compound  symmetry  case  method  result
orthorhombic Ti2VMoSe8  #25  -  r2SCAN+rVV10  DOS within ~0.4 eV of EF 0.459 states/eV per atom
CsKTeSe  P3m1  -1.2% uniaxial strain along [11-20]  mTASK  electron band mass 0.50 m0
monoclinic gallium antimonate  #12  +1.5% shear strain between [010] and [001]  DFT-r2SCAN  energy difference ΔE with respect to the unstrained lattice 0.497 meV atom⁻¹; shear stress 0.780 GPa
monoclinic Mn4PAs3  #6  +1.2% uniaxial strain along [001]  DFT-HSE06  magnetic moment per atom 1.43 μ_B/atom
tetragonal SrTlAlSe4  #125  -  MACE-MPA-0 (machine-learned potential)  softest optical mode frequency at q = 0 (negative if unstable) 38.29 cm⁻¹
monoclinic MgAgInTe3  #8  -  DFT-PBEsol  calculated bandgap energy 0.38 eV
orthorhombic Hf3Co2Ru2Si5  #25  -  DFT-PBEsol  DOS within ~0.4 eV of EF 0.497 states/eV per atom
monoclinic Y3Co2Sn3  #12  -1.5% biaxial strain in the (001) plane  MACE-MPA-0 (machine-learned potential)  energy difference ΔE with respect to the unstrained lattice 4.786 meV atom⁻¹; mean in-plane stress (negative in compression) -2.302 GPa
Pd3Ni4  Immm  -  MACE-MPA-0 (machine-learned potential)  bulk modulus 178 GPa
tetragonal Mo5Mn3  #123  -  PET-OMat-S (machine-learned potential)  V/N 14.1 Å³ per atom
hexagonal Mn3Se4  #176  spins ferromagnetic  DFT-PBEsol  E_f -0.38 eV/atom
CsCl-type rhodium aluminide  -  -0.75% biaxial strain in the (001) plane  DFT-r2SCAN  V/N 13.1 Å³ per atom